DFT results

| formula | symmetry | system | method | remark | result |
|---|---|---|---|---|---|
| bare (110) face of molybdenum | - | reaction Mo(NtBu)2(NMe2)2 → Mo(NtBu)2(NMe2)* + NMe2* (Mo(NtBu)2(NMe2)2 = bis(tert-butylimido)bis(dimethylamido)molybdenum) at a full inhibitor layer of aniline (bound by aniline → C6H6N* + ½ H2; 2.6 per nm²), less one molecule per cell,, 1.54 nm² surface unit cell, gas-phase pressure of 10 Pa | transition-state theory on optB88-vdW//r2SCAN+rVV10 | not checked against measurements; a product has no bond to the surface, and might desorb; an unconfirmed saddle; the product can fall back, so it assumes a further step that takes 1 s; with estimated vibrations | log10 of the site-normalized net reaction rate in s⁻¹ at 150 °C, with competing channels neglected -4.9; log10 of the site-normalized net reaction rate in s⁻¹ at 250 °C, with competing channels neglected -7.7; log10 of the site-normalized net reaction rate in s⁻¹ at 350 °C, with competing channels neglected -9.6 |
| H at the grain boundary of a Σ5 (001) twist bicrystal of fcc Rh | - | interstitial impurity, 1.38 impurity atoms per nm² | r2SCAN + Landauer transport | this method missed its lab check on pure metals' clean boundaries; may not be converged | change in specific resistance relative to the clean grain boundary 0.010 fΩ m²; ASR (area-specific resistance) 0.408 fΩ m²; average electron reflection coefficient 49.3 %; Landauer conductance per unit area 1.207 ×10¹⁵ S/m² |
| gaseous Cu(OiPr) | - | name: isopropoxocopper | CCSD(T)//ωB97X-D3(BJ) | not checked against measurements | IP_vert 8.45 eV; adiabatic IP 8.30 eV; vertical electron affinity 1.00 eV; adiabatic electron affinity 1.04 eV; anion VDE 1.18 eV |
| atomic Al adsorbed on an L1_2 Al₃Sc(100) slab ending in a mixed Al–Sc layer | - | most stable termination, unreconstructed | r2SCAN + transition-state theory with r2SCAN vibrations | this method missed its lab check on pure metals' adatoms | log10 of the surface-defect hopping diffusivity in cm²/s at 300 °C -3.2; base-10 logarithm of the surface mass-transport coefficient δD in cm³ s⁻¹ at 100 °C, stoichiometric material -28.6; base-10 logarithm of the surface mass-transport coefficient δD in cm³ s⁻¹ at 300 °C, stoichiometric material -21.6; base-10 logarithm of the surface mass-transport coefficient δD in cm³ s⁻¹ at 400 °C, stoichiometric material -19.7 |
| O interstitial in amorphous In-Ga-Zn-O (In:Ga:Zn = 2:1:2) | - | site whose relaxed geometry at charge 0 is a peroxide anion, cation neighbors Zn at 1.94 and 1.95 Å for one O, Ga at 1.90 Å and Zn at 2.10 Å for its partner | HSE06 (relaxed in HSE06) | a learned potential made the glass; not checked against measurements, and a related check on crystals missed; one site in one model | effective Hubbard correlation energy U of the defect -1.15 eV |
| an extra Ru atom in fluorosilicate glass (SiOF) with 7% F | - | charge 0, mean over cells' lowest sites | HSE06 on r2SCAN geometries | not checked against measurements; the glass is a bond-switching model | solution energy referenced to the isolated Ru atom -0.59 eV |
| Al₂MgO₄ spinel | #227 | Hᵢ | HSE06 | a lower state may be missing; the host's gap may be too narrow | (1+/1−) transition level above the valence band 5.08 eV; (1+/1−) transition level below the conduction band 2.10 eV |
| HfZrO4 | Pc | Co on Hf's site, net spin 3 μB at charge -2 and 2 μB at charge -3 | DD-r2SCAN | such values missed their lab check | vertical absorption energy for exciting an electron from the defect at charge -3 to the conduction band 1.65 eV |